* Mg2Fe3GeSi2N8 in P1, No. 1: r2SCAN meta-GGA shear modulus 85 GPa, Young's modulus 221 GPa
* Ag3Cu3Ta2Te8 in R3m, temperature: 300: r2SCAN meta-GGA lattice thermal conductivity in its best direction at 300 K by the Boltzmann equation in r2SCAN 1.77 W/(m K), mean lattice thermal conductivity with one isotope of each element at 300 K by the Boltzmann equation in r2SCAN 1.78 W/(m K), share of the heat-carrying phonons' scattering that is by four-phonon collisions at 300 K by the Boltzmann equation in r2SCAN 12.9 %, free path beyond which half of the heat is carried at 300 K by the Boltzmann equation in r2SCAN 83.6 nm, lattice thermal conductivity along a at 300 K by the Boltzmann equation in r2SCAN 1.77 W/(m K), lattice thermal conductivity along b at 300 K by the Boltzmann equation in r2SCAN 1.77 W/(m K)
* Ag3VSe4 (311) surface in P-43m, No. 215: r2SCAN+rVV10 (remark: may be polar) surface energy 0.49 J/m²
* Ga3AsS3 in R3m: r2SCAN+rVV10 energy of formation -0.68 eV per atom
* double perovskite Ba2ZnMoO6, temperature: 900, bands: hse06, carriers: electrons, doping: 19: strained cells' stresses (r2SCAN+U) longitudinal modulus, as AMSET was given it 225 GPa
* SrPd2Ge in R-3m, No. 166: anisotropic Eliashberg theory in PBEsol superconducting temperature by anisotropic Eliashberg theory 0.9 K
* KTaO2F in P3121, (01-11) surface: r2SCAN meta-GGA surface energy 0.73 J/m²
* DySi3O in P-3m1: r2SCAN+rVV10 energy of formation -1.46 eV per atom
* Mg4Cd2SeS5 (11-20) surface in P3m1, No. 156: r2SCAN meta-GGA surface energy 0.52 J/m²
* KPtSi2P in I4mm: DFT (PBEsol) volume 17.9 Å³ per atom
* WBeSiC2 in P3m1, No. 156: r2SCAN meta-GGA bulk modulus 208 GPa
* Hf3CuSi3As3 (001) surface in P4/nmm, No. 129: r2SCAN meta-GGA surface energy 0.83 J/m²
* SiC3 in Pnnm: r2SCAN+rVV10 least plasma energy over polarisations 1.51 eV, ratio of the second-greatest to the greatest of the three principal plasma energies 0.51, share of sunlight that a flat surface absorbs 59 %, transmittance of daylight through a film 10 nm thick 88 %, plasmonic quality −ε1/ε2 at 1064 nm 1.95, reflectance at 1064 nm 60 %
* KAu2In3 in P6/mmm: DFT (PBEsol) net moment 0.00 μB per atom
* ZnGeAsP (021) surface in Cc, No. 9: r2SCAN meta-GGA (remark: may be polar) surface energy 0.92 J/m²
* PtHf11S24 in P-31m, temperature: 300: Boltzmann equation in PET-OMAD, on a structure that the potential relaxed and DFT didn't mean lattice thermal conductivity at 300 K by the Boltzmann equation in a learned potential 2.32 W/(m K), lattice thermal conductivity in its best direction at 300 K by the Boltzmann equation in a learned potential 2.99 W/(m K), lattice thermal conductivity in its worst direction at 300 K by the Boltzmann equation in a learned potential 0.98 W/(m K), ratio of the best direction's lattice thermal conductivity to the worst's at 300 K by the Boltzmann equation in a learned potential 3.04, mean lattice thermal conductivity with one isotope of each element at 300 K by the Boltzmann equation in a learned potential 2.33 W/(m K), mean width of the phonons, as a share of their frequency, at 300 K by the Boltzmann equation in a learned potential 3.80 %
* CsAcS2 in R-3m, No. 166: r2SCAN+rVV10 shear modulus 21 GPa, Young's modulus 53 GPa
* La4Be5B11O27F in P1, No. 1: HSE06 with spin-orbit coupling theoretical band gap 7.26 eV
* Ti4Pd5Sb5 in I-4, No. 82: r2SCAN meta-GGA density 7.58 g/cm³, energy above competing phases 13 meV/atom, cohesive energy 4.35 eV/atom, states at Fermi level 0.60 per eV per atom
* HfZrIr2Sb2 in P-4m2, No. 115: r2SCAN with the gap of HSE06, with independent particles film's extinction coefficient k at 365 nm 2.21, film's refractive index n at 365 nm 5.18
* Mg3V2O8 in R-3m, No. 166: HSE06 hybrid DFT theoretical least direct gap 5.00 eV [lab value: Mg3V2O8 (Cmce): optical gap 3.85 eV (fundamental absorption boundary, optical absorption)]
* LiMg4Ru2H13 in P63/mmc, No. 194: r2SCAN+rVV10 shear modulus 47 GPa, Young's modulus 115 GPa
* LaThAs2 in P4/mmm: r2SCAN+rVV10 net moment 0.00 μB per atom
* LiAsSeS in Cc, No. 9: r2SCAN+rVV10 bulk modulus 27 GPa
* Ba3Gd4O9 in R32, No. 155: HSE06, on the structure from r2SCAN electronic permittivity in HSE06 3.78
* In6Ga in P21/c, No. 14: r2SCAN meta-GGA ratio of the second-greatest to the greatest of the three principal plasma energies 0.82, share of sunlight that a flat surface absorbs 14 %, transmittance of daylight through a film 10 nm thick 14 %, plasmonic quality −ε1/ε2 at 633 nm 1.77, reflectance at 633 nm 86 %, contrast of the reflectance between polarisations at 633 nm 2 points
* Ti3V2O11 in C2: Meep, on r2SCAN+U with the gap of HSE06 wire-grid extinction ratio at 248 nm 40.4 dB, wire-grid transmittance at 248 nm 40 %
* NaInPb2 in P4/mmm: r2SCAN meta-GGA bulk modulus 36 GPa
* TlSiSe3 in R-3, No. 148: r2SCAN+rVV10 volume 25.8 Å³ per atom
* LaSm2Th4N7 in P1: r2SCAN meta-GGA least plasma energy over polarisations 4.87 eV, ratio of the second-greatest to the greatest of the three principal plasma energies 0.99, share of sunlight that a flat surface absorbs 41 %, transmittance of daylight through a film 10 nm thick 90 %, plasmonic quality −ε1/ε2 at 633 nm 1.38, reflectance at 633 nm 54 %
* KCdInSe3 in Cc, No. 9: HSE06 hybrid DFT theoretical least direct gap 2.29 eV
* Sr2MgZn(CN2)4 in Pban, No. 50: r2SCANh theoretical band gap 4.93 eV